DFT results

SrYGa4 [I-4m2, tetragonal], Sc_{Sr} center, 1-in-5 replacement | PET-MAD-S 1.6 (machine-learned potential) | energy of substitution: 0.11 eV
Y2HfO5 [C2/c, monoclinic], Nb_{Hf} center, 1-in-4 replacement | MACE-MPA-0+D3(BJ) (machine-learned potential) | energy of substitution: 3.18 eV
Ca2Rh4Sn3Sb [C222, orthorhombic], Bi_{Sn} center (4-fold site), 1-in-9 replacement | optB88-vdW (remark: doubtful: it includes the strain energy of another functional's geometry) | energy of substitution: 0.82 eV
ZrTaIr2 [P4/mmm, tetragonal], Ru_{Ir} center, 1-in-16 replacement | DFT-HSE06 | energy of substitution: 0.24 eV
GaAl2P2Sb [Imm2], Sn substituting for Sb, 1 in 5 | DFT-r2SCAN | energy of substitution: 1.27 eV
Nb2Mo2C3 [C2/m, monoclinic], Hf_{Nb} center, 1-in-8 replacement | DFT-r2SCAN | energy of substitution: -0.94 eV
LiTlPb2O6 [R3, rhombohedral], Sc_{Pb} center (site 2 of 2), 1-in-8 replacement | DFT (LDA) (remark: doubtful: it includes the strain energy of another functional's geometry) | energy of substitution: -4.79 eV
Ti3Al [I4/mmm, tetragonal], Pb_{Al} center, 1-in-9 replacement | r²SCAN+SOC | energy of substitution: 0.59 eV
CuMoO4-III [P-1], F substituting for O (next to 1 Cu and 1 Mo), 1 in 16 | optPBE-vdW (remark: not the ground state; doubtful: it includes the strain energy of another functional's geometry) | energy of substitution: -1.30 eV
SrZnO2 [P3_121, trigonal], P_{O} center, 1-in-18 replacement | DFT-r2SCAN | energy of substitution: 4.88 eV
Sc4Se3S [Cmmm], Cl substituting for Se (site 2 of 2), 1 in 12 | SG4 (remark: doubtful: it includes the strain energy of another functional's geometry) | energy of substitution: 1.09 eV
Nb3Ir [Pm-3n, cubic], Sn_{Ir} center, 1-in-8 replacement | DFT-PBEsol | energy of substitution: 1.14 eV